DFT results

1. alpha-Al2O3 (R-3c), sulfur incorporated on the oxygen sublattice (S_O), net spin moment: 1 μB for charge +1, 0 μB for charge 0: r2SCAN (remark: one charge is never the lowest (negative U)) mass-weighted displacement ΔQ between charge states +1 and 0 1.22 amu^½ Å, maximum atomic displacement between charge states +1 and 0 0.13 Å
2. 4H-SiC (P63mc), P on C's site next to a vacancy of Si, on the hexagonal site of Si and the quasi-cubic site of C, net spin 1 μB at charge 0 and 0 μB at charge -1: DD-r²SCAN (remark: the same atoms are lower as another defect; the spin is unsure; it has rearranged away from the named sites) mass-weighted displacement ΔQ between charge states 0 and -1 6.83 amu^½ Å, maximum atomic displacement between charge states 0 and -1 0.99 Å
3. monoclinic HfO2 (P21/c), Ir on Hf's site, net spin 0 μB at charge -1 and 1 μB at charge -2: HSE06 (remark: one charge is never the lowest (negative U)) mass-weighted displacement ΔQ between charge states -1 and -2 15.14 amu^½ Å, maximum atomic displacement between charge states -1 and -2 1.01 Å
4. monoclinic Ga2O3, silver incorporated on the gallium sublattice (Ag_Ga), gallium site having 6 oxygen neighbours, mean distance 2.00 Å, excess of spin-up over spin-down worth 0 μB at charge +2 and 1 μB at charge +1: DD-r²SCAN mass-weighted displacement ΔQ between charge states +2 and +1 2.04 amu^½ Å, maximum atomic displacement between charge states +2 and +1 0.22 Å
5. alpha-quartz SiO2 (P3221), tellurium incorporated on the oxygen sublattice (Te_O), net spin moment: 1 μB for charge +3, 2 μB for charge +2: HISS (remark: it has rearranged away from the named sites; an unsure charge correction) mass-weighted displacement ΔQ between charge states +3 and +2 8.28 amu^½ Å, maximum atomic displacement between charge states +3 and +2 0.59 Å
6. β-Si3N4 (P63/m), Re on Si's site, net spin 1 μB at charge -4 and 2 μB at charge -5, in a metastable form at charge -5: HISS (remark: one charge is never the lowest (negative U); an unsure charge correction) mass-weighted displacement ΔQ between charge states -4 and -5 2.32 amu^½ Å, maximum atomic displacement between charge states -4 and -5 0.29 Å
7. wurtzite AlN, silicon incorporated on the nitrogen sublattice (Si_N), net spin moment: 2 μB for charge +1, 1 μB for charge 0: HSE06 mass-weighted displacement ΔQ between charge states +1 and 0 1.72 amu^½ Å, maximum atomic displacement between charge states +1 and 0 0.24 Å
8. zinc blende Si0.5Ge0.5, interstitial carbon (C_i), ordered alloy, total magnetic moment 0 μB for q = 0 and 1 μB for q = -1: HSE06 mass-weighted displacement ΔQ between charge states 0 and -1 2.42 amu^½ Å, maximum atomic displacement between charge states 0 and -1 0.26 Å
9. V_N defect in the interface region of Si4O5N2 on Si(001), 3-coordinated site (all Si) in amorphous Si4O5N2, 3.4 Å away from interface 1: HSE06 (remark: one site in one model; this method missed its lab check; includes rebonding) mass-weighted displacement ΔQ between charge states 0 and -1 10.3 amu^½ Å
10. baddeleyite (ZrO2), rhenium incorporated on the zirconium sublattice (Re_Zr), net spin moment: 1 μB for charge +2, 2 μB for charge +1: HSE06 mass-weighted displacement ΔQ between charge states +2 and +1 1.91 amu^½ Å, maximum atomic displacement between charge states +2 and +1 0.10 Å
11. α-GaN, lithium incorporated on the gallium sublattice (Li_Ga), net spin moment: 3 μB for charge +1, 2 μB for charge 0: HSE06 (remark: the same atoms are lower as another defect; the spin is unsure) mass-weighted displacement ΔQ between charge states +1 and 0 1.70 amu^½ Å, maximum atomic displacement between charge states +1 and 0 0.16 Å
12. O vacancy in the vicinity of the a-InGaZnO4/a-Al2O3 interface, 1.6 Å from interface 2 in a-InGaZnO4, coordinated by 2 In and 2 Zn: HSE06 (remark: one site in one model; one charge is only metastable; the glass itself may hold the carrier; includes a wider rearrangement of the stack; not converged with the cell's size; a lower structure may be missing; this method missed its lab check; includes rebonding) mass-weighted displacement ΔQ between charge states +2 and 0 22.9 amu^½ Å
13. C vacancy near the interface of SiO2 on 4H-SiC(11-20), 0.8 Å into the 4H-SiC from interface 2, at a site bonded to 1 O + 3 Si: HSE06 (remark: one site in one model; a metastable level; a charge may be bound only by the small cell; an unsure charge correction; this method missed its lab check; includes rebonding) mass-weighted displacement ΔQ between charge states -2 and -3 8.5 amu^½ Å
14. Si-I, substitutional rhodium atom (Rh_Si), net spin moment: 0 μB for charge +1, 1 μB for charge 0: r2SCAN mass-weighted displacement ΔQ between charge states +1 and 0 2.13 amu^½ Å, maximum atomic displacement between charge states +1 and 0 0.13 Å
15. an O vacancy near the interface of HfSiO4 on Si(001), 0.4 Å into the amorphous HfSiO4 from interface 1, the upper (001) face of Si against HfSiO4, at a site bonded to 1 Hf + 1 Si: HSE06 (remark: one site in one model; one charge is only metastable; a lower structure may be missing; this method missed its lab check; includes rebonding) mass-weighted displacement ΔQ between charge states +2 and 0 14.4 amu^½ Å